## OH-terminated amorphous SiO$_{2}$ (4.1 OH nm⁻²), C atom (in a molecule with no bond to the surface; bonded to H and 2 N; C-N 1.33 Å) of intact adsorbed 1,2,4-triazole, adsorbed at an areal density of 0.69/nm²
r2SCAN+rVV10 results
remark: one small patch, and a learned potential made the glass; the surface is metastable, as it has a lower form
C–H bond length: 1.08 Å
z coordinate relative to the highest non-hydrogen atom of the slab without adsorbate: -0.3 Å

## adsorbate-free Si(100) with buckled Si-Si dimers in a p(2×2) arrangement, C atom (bonded to H and 2 C, and to Si of the surface; one of 2 alike) of intact adsorbed MgCp2, adsorbed at an areal density of 0.85/nm²
r2SCAN+rVV10 results
remark: partly dissociated, with a bond stretched by over 18%
C–H bond length: 1.09 Å
length of the C–C bond: 1.47 Å
bond length between adsorbate C and surface Si: 2.04 Å
z coordinate relative to the highest non-hydrogen atom of the slab without adsorbate: 1.4 Å

## pristine copper (111) substrate, C atom (bonded to 2 H and O, and to Cu of the surface) of intact adsorbed HCHO, adsorbed at an areal density of 1.14/nm²
r2SCAN+rVV10 results
C–H bond length: 1.09 Å
C–O bond length: 1.34 Å
bond length between adsorbate C and surface Cu: 2.04 Å
z coordinate relative to the highest non-hydrogen atom of the slab without adsorbate: 2.0 Å

## hydroxylated α-Al2O3(0001), with 15.3 bridging OH per nm², C atom (in C4H10Al; bonded to 3 H and C; one of 2 alike) of the adsorbed product of the step O-H* + AlEt3 → O-AlEt2* + C2H6, coverage 0.73 per nm²
r2SCAN+rVV10 results
remark: the product may have lower forms
C–H bond length: 1.09 Å
length of the C–C bond: 1.54 Å
z coordinate relative to the highest non-hydrogen atom of the slab without adsorbate: 3.2 Å

## pristine molybdenum (110) substrate, C atom (in C2H5; bonded to 2 H and C, and to 3 Mo of the surface; one of 2 alike) of the adsorbed product of the step ZnEt* → Zn* + Et* (earlier: ZnEt2 dissociates at its bond to Et), adsorbed at an areal density of 0.89/nm²
r2SCAN+rVV10 results
remark: the product may have lower forms
C–H bond length: 1.12 Å
length of the C–C bond: 1.52 Å
shortest C–Mo_surf bond distance: 2.26 Å
longest C–Mo bond length to the surface: 2.48 Å
z coordinate relative to the highest non-hydrogen atom of the slab without adsorbate: 1.8 Å

## OH-terminated amorphous InGaZnO$_{4}$ (6.9 OH nm⁻²), C atom (bonded to H, 2 C and Hf; one of 5 alike) of intact adsorbed HfCp(NMe2)3, adsorbed at an areal density of 0.86/nm²
r2SCAN+rVV10 results
remark: one small patch, and a learned potential made the glass; the surface is metastable, as it has a lower form
C–H bond length: 1.08 Å
min. C-C bond distance: 1.41 Å
length of the longest carbon–carbon bond: 1.42 Å
C–Hf bond length: 2.54 Å
z coordinate relative to the highest non-hydrogen atom of the slab without adsorbate: 1.1 Å

## monoclinic HfO$_{2}$ with a fluorinated (001) face carrying bridging fluorine at an areal density of 7.6 nm⁻², C atom (in C3H9Si; bonded to 3 H and Si; C-Si 1.86 Å; one of 2 alike) of reacted SiMe3Cl (split into C3H9Si (on O) and Cl (on Hf)), adsorbed at an areal density of 0.95/nm²
r2SCAN+rVV10 results
remark: one of several forms of this termination; the surface is metastable, as it has a lower form; other products may be lower
C–H bond length: 1.09 Å
z coordinate relative to the highest non-hydrogen atom of the slab without adsorbate: 2.5 Å

## pristine NiSi(010) in the Pnma setting with b as the smallest lattice parameter, C atom (in C2H5Ga; bonded to 2 H, C and Ga) of reacted GaEt3 (split into C2H5Ga (on Ni) and 2 × C2H5 (on Si)), adsorbed at an areal density of 0.89/nm²
r2SCAN+rVV10 results
remark: the thin slab distorts; the surface is metastable, as it has a lower form; other products may be lower
C–H bond length: 1.09 Å
length of the C–C bond: 1.53 Å
C–Ga bond length: 1.97 Å
z coordinate relative to the highest non-hydrogen atom of the slab without adsorbate: 3.8 Å

## pristine ruthenium (0001) substrate, C atom (in C4H4S; bonded to H and C, and to 3 Ru of the surface) of reacted thiophene (rearranged), adsorbed at an areal density of 0.99/nm²
r2SCAN+rVV10 results
remark: other products may be lower
C–H bond length: 1.16 Å
length of the C–C bond: 1.43 Å
shortest C–Ru_surf bond distance: 2.05 Å
longest C–Ru bond length to the surface: 2.16 Å
z coordinate relative to the highest non-hydrogen atom of the slab without adsorbate: 1.4 Å